DFT results

## pristine Pt(111), surface Pt atom (bonded to H and 9 Pt; 0.1 Å above the adsorbate-free surface's top heavy atom; one of 3 alike) beside the adsorbed product of the step N2H4 → NHNH2* + H* (N2H4 dissociates at a bond to H), surface coverage 0.94 nm⁻²
r2SCAN+rVV10 results
remark: the program warned about the relaxation's electronic state; the product may have lower forms
Pt-H bond distance: 1.87 Å
shortest Pt–Pt bond: 2.67 Å
longest Pt–Pt bond length: 2.89 Å